DFT results

Formula & System & Method & Remark & Quadrupole coupling C_Q of ¹⁷O [MHz] \\
\hline
am-InGaZnO$_4$ & O atom (bonded to 2 Ga and 1 Zn; 3.48 Å from the defect) at an O vacancy (charge +2; the missing O was bonded to 2 In, 1 Ga and 1 Zn; nearest metals Zn at 2.5 Å, In at 2.5 Å, Ga at 2.7 Å, In at 2.8 Å and Zn at 3.1 Å) & LAK on r2SCAN geometries & such values missed their lab check; a learned potential made the glass & 5.19 \\